We ran PET-MAD-S 1.6 (machine-learned potential) on In4P3Sb [Pmm2] and found that its elastic Debye temperature θD is 254.9 K.
We ran DFT-PBEsol on O6PbSc2Zr [R3] and found that its elastic Debye temperature θD is 448.4 K.
We ran PET-OMAD-S (machine-learned potential) on La3Y2LuSb3Bi3 [Cm] and found that its elastic Debye temperature θD is 162.9 K.
When Pb2SSeTe2Zn2 [Pm] is calculated with DFT-PBEsol, the elastic Debye temperature θD is 151.9 K.
We ran DFT-r2SCAN on In2Al2AsP3 [P-4m2] and found that its elastic Debye temperature θD is 370.8 K.
We ran DFT (LDA) on OSSb2Se [P1] and found that its elastic Debye temperature θD is 200.6 K.
When Hg3NBr3 [Pm] is calculated with AM05, the elastic Debye temperature θD is 117.5 K.
We ran DFT-PBEsol on BIn4P5 [R3m] and found that its elastic Debye temperature θD is 277.1 K.
When BiLiRb2 [Cmcm] is calculated with DFT-PBEsol, the elastic Debye temperature θD is 124.5 K.
When InGa6P7 [Imm2] is calculated with MACE-MPA-0 (machine-learned potential), the elastic Debye temperature θD is 373.0 K.
We ran DFT (LDA) on MgRbSb [P4/nmm] and found that its elastic Debye temperature θD is 199.5 K.
We ran DFT-PBEsol on LaNbO8Si2 [I-4] and found that its elastic Debye temperature θD is 503.9 K.
When AlGa2N2P [Imm2] is calculated with PET-MAD-S 1.6 (machine-learned potential), the elastic Debye temperature θD is 583.8 K.
We ran DFT-HSE06 on NbSi2C3 [Imm2] and found that its elastic Debye temperature θD is 672.3 K.
When Hf2NbSn [P4/mmm] is calculated with DFT-HSE06, the elastic Debye temperature θD is 276.2 K.
We ran DFT-PBEsol on Ba4ClHN2 [R-3m] and found that its elastic Debye temperature θD is 225.8 K.
When Co2Cr [Immm] is calculated with DFT-r2SCAN (remark: doubtful), the elastic Debye temperature θD is 478.0 K.
We ran DFT-PBEsol on CdLuOP [R-3m] and found that its elastic Debye temperature θD is 319.3 K.
We ran DFT-PBEsol on Al2NbNi [Pmmn] and found that its elastic Debye temperature θD is 487.6 K.
When C2SiTi [P-4m2] is calculated with BEEF-vdW, the elastic Debye temperature θD is 633.7 K.
We ran DFT-PBEsol on Mg2ZnSe2Te [I-4m2] and found that its elastic Debye temperature θD is 217.8 K.
We ran SevenNet-0 (machine-learned potential) on O8SiSnZn4 [I-4] and found that its elastic Debye temperature θD is 359.8 K.
When Ca2Cl6CsIn [R3] is calculated with DFT-PBEsol, the elastic Debye temperature θD is 197.7 K.
We ran HISS on BiK4Na2P [P-6m2] and found that its elastic Debye temperature θD is 196.5 K.